DFT results

| compound | case | functional | remark | result |
|---|---|---|---|---|
| gas-phase reaction BiH2(OiPr) → BiH + iPrOH | - | PBE0-D3(BJ) | not checked against measurements; the products need a change of spin | single-step enthalpy barrier at 298 K 140.6 kJ mol⁻¹; single-step entropy of activation, ΔS‡, at 298 K and 1 bar -3 J/(mol K) |
| vapor-phase conversion of Si(CH<sub>3</sub>)<sub>4</sub> and Si<sub>2</sub>H<sub>6</sub> into SiH(CH<sub>3</sub>)<sub>3</sub> and CH<sub>3</sub>SiH<sub>2</sub>SiH<sub>3</sub> by exchange of ligands | - | PW6B95-D3(BJ)//ωB97X-D3(BJ) | not checked against measurements | enthalpic barrier at 298 K from infinitely separated reactants along the singlet reaction path 281.4 kJ mol⁻¹ |
| gas-phase reaction MoCpMe(CO)3 + H2 → MoHMe(CO)3 + CpH | - | ωB97M-V//PBE0-D3(BJ) | not checked against measurements; oxidative addition wasn't searched | enthalpy of activation at 298 K (one step, relative to separated reactants) 250.6 kJ mol⁻¹; single-step Gibbs energy of the transition state relative to separated reactants at 298 K and 1 bar 280 kJ mol⁻¹; single-step Gibbs energy of the transition state relative to separated reactants at 500 K and 1 bar 302 kJ mol⁻¹; single-step Gibbs energy of the transition state relative to separated reactants at 700 K and 1 bar 325 kJ mol⁻¹ |
| the gas-phase reaction AlEt3 + NH3 → AlEt2(NH2) + C2H6 | - | CCSD(T)//PBE0-D3(BJ) | not checked against measurements; the barrier from the reactants' complex may be much higher | enthalpy of activation at 298 K (one step, relative to separated reactants) 13.4 kJ mol⁻¹ |
| the gas-phase reaction Ti(NiPr2)(OMe)3 → TiH(OMe)3 + iPrN=CMe2 | - | ωB97M(2)//PBE0-D3(BJ) | not checked against measurements | single-step enthalpy barrier at 298 K 172.5 kJ mol⁻¹ |
| gas-phase reaction TiCp2Me2 + H2 → TiCpHMe2 + CpH | - | ωB97M(2)//PBE0-D3(BJ) | not checked against measurements | enthalpy of activation at 298 K (one step, relative to separated reactants) 234.5 kJ mol⁻¹ |
| gas-phase reaction Zn(iPr)Cl → ZnHCl + propene | - | ωB97M-V//PBE0-D3(BJ) | not checked against measurements | single-step enthalpy barrier at 298 K 216.7 kJ mol⁻¹; one-step Gibbs energy of the transition state relative to the reactants at 298 K and 1 bar 216 kJ mol⁻¹; one-step Gibbs energy of the transition state relative to the reactants at 500 K and 1 bar 215 kJ mol⁻¹; one-step Gibbs energy of the transition state relative to the reactants at 700 K and 1 bar 214 kJ mol⁻¹ |
| the gas-phase reaction Al(CH3O)(CH3)2 → AlH(CH3)2 + HCHO | - | ωB97M(2)//PBE0-D3(BJ) | the same calculation in ωB97M-V missed its lab check on main-group barriers; the saddle lies below the separated products | single-step activation enthalpy at 298 K 189.5 kJ mol⁻¹ |
| the gas-phase ligand exchange Ni(CH2CHCH2)Cp + Zn(C2H5)2 → Ni(C2H5)Cp + Zn(CH2CHCH2)(C2H5) | - | PW6B95-D3(BJ)//ωB97X-D3(BJ) | not checked against measurements; the saddle lies below the separated products | enthalpic barrier at 298 K from infinitely separated reactants along the singlet reaction path 5.2 kJ mol⁻¹ |
| gas-phase reaction Ru(EtCp)Me(CO)2 + NH3 → Ru(EtCp)(NH2)(CO)2 + CH4 | - | ωB97M(2)//PBE0-D3(BJ) | not checked against measurements; the barrier from the reactants' complex may be much higher | enthalpy of activation at 298 K (one step, relative to separated reactants) 244.9 kJ mol⁻¹ |
| the gas-phase reaction ZnH(vinyl) → ZnH2 + C2H2 | - | ωB97M-V//PBE0-D3(BJ) | not checked against measurements | single-step enthalpy barrier at 298 K 228.3 kJ mol⁻¹; one-step Gibbs energy of the transition state relative to the reactants at 298 K and 1 bar 229 kJ mol⁻¹; one-step Gibbs energy of the transition state relative to the reactants at 500 K and 1 bar 229 kJ mol⁻¹; one-step Gibbs energy of the transition state relative to the reactants at 700 K and 1 bar 228 kJ mol⁻¹ |
| the gas-phase silylation RhH(CO)4 + Si2H6 → Rh(SiH3)(CO)4 + SiH4 | - | PBE0-D3(BJ)//ωB97X-D3(BJ) | not checked against measurements | enthalpic barrier at 298 K from infinitely separated reactants along the singlet reaction path 184.0 kJ mol⁻¹ |
| gas-phase reaction ZnMe(NiPr2) → ZnMe(NHiPr) + propene | - | PBE0-D3(BJ) | not checked against measurements | single-step enthalpy barrier at 298 K 250.5 kJ mol⁻¹; single-step entropy of activation, ΔS‡, at 298 K and 1 bar -3 J/(mol K) |
| gas-phase reaction In(nBu)Cl2 → InHCl2 + C4H8 | C4H8: 1-butene | ωB97M(2)//PBE0-D3(BJ) | not checked against measurements | single-step enthalpy barrier at 298 K 187.6 kJ mol⁻¹ |
| the gas-phase reaction MoOF4 + Si(OOH)(OSiH3)3 → MoO(OOSi(OSiH3)3)F3 + HF | second reactant: a molecular model of a hydroperoxide; surface modeled: silica | r2SCAN-D4//ωB97X-D3(BJ) | not checked against measurements; another of the model's groups binds in the highest saddle, which may lie too low | enthalpic barrier at 298 K from infinitely separated reactants along the singlet reaction path 9.2 kJ mol⁻¹ |
| bimolecular oxidative-addition reaction between IrCl(CO)<sub>2</sub>(g) and NH<sub>3</sub>(g) producing IrH(NH<sub>2</sub>)Cl(CO)<sub>2</sub>(g) | - | CCSD(T)//ωB97X-D3(BJ) | the same calculation in ωB97M-V missed its lab check on activation energies; its basis overbinds saddles with such heavy atoms, so the barrier is probably too low | enthalpic barrier at 298 K from infinitely separated reactants along the singlet reaction path 10.2 kJ mol⁻¹ |